- CoNb3C3 (P4/mmm, No. 123): DFT-r2SCAN energy of formation -0.53 eV/atom
- NbAuMnS4 (I222, No. 23): HSE06+D3 energy of formation -0.68 eV/atom
- BaNaBO3 (C2/m, No. 12): DFT-r2SCAN energy of formation -2.74 eV/atom
- Ta10Ca21Te41 (C2/m, No. 12), non-spin-polarized: DFT-r2SCAN energy of formation -1.26 eV/atom
- SnPtS2 (P1, No. 1): r2SCAN+rVV10 energy of formation -0.51 eV/atom
- MnCuNaGeO4 (Pc, No. 7): r2SCAN+U energy of formation -1.70 eV/atom
- Al3CuO5 (P6_3/mmc, No. 194): DFT-r2SCAN energy of formation -2.58 eV/atom
- V2Mg4CuO10 (C2, No. 5): DFT-HSE06 energy of formation -2.38 eV/atom
- ZnCdMgO3 (Cm, No. 8): DFT-r2SCAN energy of formation -1.86 eV/atom
- TiNi3Te5 (P6_3mc, No. 186): r2SCAN+rVV10 energy of formation -0.32 eV/atom
- Sr3LaScN4 (C2/c): DFT-r2SCAN energy of formation -1.15 eV/atom
- La2NiO5 (C2/m): r2SCAN+U energy of formation -2.64 eV/atom
- VTa2N5 (Pnma, No. 62): DFT-r2SCAN energy of formation -1.08 eV/atom
- WAl2O5 (Pnnm, No. 58): DFT-r2SCAN energy of formation -2.71 eV/atom
- RhFe3O6 (Cm, No. 8): r2SCAN+U energy of formation -1.48 eV/atom
- infinite-layer FeSrO2: r2SCAN+U energy of formation -2.31 eV/atom
- Ti6Ge (P6_3/m, No. 176): DFT-r2SCAN energy of formation -0.22 eV/atom
- TaGa2O3 (P2, No. 3): DFT-r2SCAN energy of formation -2.03 eV/atom
- MgSi3 (P21/m): DFT-r2SCAN energy of formation 0.01 eV/atom
- Au2SnO4 (P-1): r2SCAN+rVV10 energy of formation -0.83 eV/atom
- LaVAl2 (Pmma): DFT-r2SCAN energy of formation -0.37 eV/atom
- AlTaMn2 (Fm-3m, No. 225): DFT-PBEsol energy of formation -0.27 eV/atom
- TiNi (nitinol) (Cc, No. 9): DFT-r2SCAN energy of formation -0.37 eV/atom; vs experiment: TiNi (phase not stated): formation enthalpy -66.53 kJ/mol (298 K)
- ScYTe3 (Cmcm, No. 63): r2SCAN+rVV10 energy of formation -1.54 eV/atom